CaMg5Au2 (space group Immm) | DFT-r2SCAN | resistivity times mean free path along worst axis 13.6 ×10⁻¹⁶ Ω m²
Pd₇Au₅ (space group No. 12) | DFT-r2SCAN | resistivity times mean free path along worst axis 16.6 ×10⁻¹⁶ Ω m²
HfMnSi (space group No. 189) | DFT-r2SCAN | resistivity times mean free path along worst axis 59.4 ×10⁻¹⁶ Ω m² | spin polarisation of current 20 %
Zr₁₂ZnIn₃ (space group No. 123) | DFT-r2SCAN | resistivity times mean free path along worst axis 16.0 ×10⁻¹⁶ Ω m²
Ti2V4As3N3 (space group C2/c) | DFT-r2SCAN | resistivity times mean free path along worst axis 29.4 ×10⁻¹⁶ Ω m²
Sc₂ZrAs₃ (space group No. 62) | DFT-r2SCAN | resistivity times mean free path along worst axis 26.1 ×10⁻¹⁶ Ω m²
La₃SbN (space group No. 127) | r²SCAN+rVV10 | resistivity times mean free path along worst axis 19.1 ×10⁻¹⁶ Ω m²
MnFe₇ (space group No. 139) | DFT-r2SCAN | resistivity times mean free path along worst axis 12.2 ×10⁻¹⁶ Ω m² | spin polarisation of current 56 %